Within HSE06 on r2SCAN+rVV10 geometries, Y-substituted Ga0.75Sc0.25N in the zinc blende structure, with an Y cation site fraction of 16.7% (fully relaxed, single Ga28Sc12Y8N48 SQS) (remark: not checked against measurements) is found to have an energy relative to the wurtzite phase of 84.4 meV per formula unit.